Calculated properties

Compound	Case	Theory	Remark	Result
short-circuited capacitor of tetragonal P4mm PbTiO3(001) with Co-terminated CoAl(001) electrodes	16-cation-plane film, TiO2-terminated at the bottom and PbO-terminated at the top, CoAl (CsCl type) strained to the film in-plane lattice, sharp interfaces, single domain	PBEsol with a finer k-mesh on r2SCAN+rVV10 geometries	not checked against measurements	up-polarity energy with respect to down polarity 0.36 J/m^2
Mo((CH3)3CN)2(N(CH3)2)2 adsorbed on Mo(321) precovered with 7.8 H per nm²	1.67 nm² surface supercell	r2SCAN+rVV10//rev-vdW-DF2	the same calculation in rev-vdW-DF2 missed its lab check on clean surfaces	energy of adsorption (negative = exothermic) -4.73 eV
Si–N bond cleavage in Si(NH2)F2-N(SiH3)2 (a silicon nitride cluster model) by OH⁻ with N(CH3)4⁺ in aqueous solution	associative mechanism, not the lowest pathway located, 3 additional explicit waters, preformed etchant complex at 1 mol/L	PBE0-D3(BJ)/SMD//B3LYP-D4	this method missed its lab check; ωB97M-V's Si-N barriers are far below those from measured etch rates	Δ‡G at 25 °C (greatest increase from the reactants or any preceding local minimum) 66.4 kJ mol⁻¹
corundum (Al2O3)	substitutional Re impurity at the Al site, most stable geometry for each charge state	r2SCAN	the supercell may bias an open shell's anisotropy; not checked against measurements	lowest eigenvalue of the elastic dipole tensor in charge state 0 (positive for lattice expansion) 12.0 eV; median of the three elastic dipole tensor eigenvalues for the defect with charge 0 (positive when the crystal tends to expand) 14.3 eV; largest eigenvalue of the defect force-dipole tensor at charge 0 (positive when the defect expands the lattice) 15.3 eV